First-principles data

rev-vdW-DF2//r2SCAN+rVV10 run on clean Ru(0001) surface, reaction Ru(EtCp)2 → C14H17Ru* + H* (by C-H scission; Ru(EtCp)2 = bis(ethylcyclopentadienyl)ruthenium) at a full inhibitor layer of isopropanol (bound by iPrOH → C3H7O* + ½ H2; 3.8 per nm²), surface cell area 1.57 nm² (remark: not checked against measurements; an unconfirmed saddle; the inhibitors move aside, over an unknown barrier) finished: transition-state energy (relative to the separated reactants) = 0.79 eV, activation barrier (from the adsorbed state) = 1.34 eV, shift of the transition-state energy by the inhibitor (inhibited less uninhibited surface, each at its best site) = 2.63 eV
GGA-PBEsol run on single Au atom adsorbed on the Cu(111) surface at a biaxial tensile strain of 1.5% (remark: not checked against measurements) finished: hopping diffusion barrier in the easiest direction = 0.070 eV
GGA-PBEsol run on layered hexagonal (held flat) GaN with Yb on 33.3% of the cation sites, stress-free, one quasi-random Ga32Yb16N48 cell (remark: not checked against measurements) finished: lattice constant a = 3.522 Å, lattice constant c = 4.696 Å
ωB97M-V//r2SCAN+rVV10 run on α-cristobalite SiO2(101) terminated by 4.9 non-geminal single silanol groups per nm², reaction O-H* + SiMe3Cl + pyridine → O-SiMe3* + pyridine·HCl (first ligand exchange), 1.63 nm² supercell (remark: r2SCAN+rVV10 missed its lab check on barriers) finished: activation barrier (from the adsorbed state) = 0.98 eV, transition-state energy (relative to the separated reactants) = -0.42 eV, reverse barrier (from the adsorbed products) = 1.31 eV, overall barrier (largest rise from any state to a later one, desorption included) = 1.11 eV
HSE run on N-decorated O vacancy near the interface of amorphous HfO2 on amorphous In2O3, 0.0 Å into the a-HfO2 from interface 1 (remark: one site in one model; this method missed its lab check) finished: isotropic N-14 hyperfine coupling of the atom with the most spin (charge state +2) = 24.0 MHz
PW6B95-D3(BJ)//ωB97X-D3(BJ) run on the gas-phase reaction HCl + SiH3OSiOSiH3 → SiHCl(OSiH3)2, second reactant: a molecular model of a twofold Si, which is a silylene; surface modeled: silica (remark: not checked against measurements) finished: activation enthalpy at 298 K (from separated reactants, singlet path) = 42.9 kJ/mol
rev-vdW-DF2 run on loss of one I atom from adsorbed SiI3 to the surface, forming SiI2* and I*, on Si-terminated Mo3Si(110) finished: Si-I distance in the transition state (breaking bond) = 3.35 Å, magnitude of the transition state's imaginary frequency (rigid slab) = 68 cm-1, net Bader charge on the adsorbate in the transition state = -0.45 e, zero-point correction to the forward barrier = -0.01 eV
ωB97M-V//ωB97X-D3(BJ) run on gaseous Fe(CO)3(OH2), name: aquatricarbonyliron (remark: a ground state's spin is unsure) finished: change in the cation's energy on relaxing from the neutral's geometry = -0.87 eV, change in the anion's energy on relaxing from the neutral's geometry (the anion is in loosely held pieces) = -0.62 eV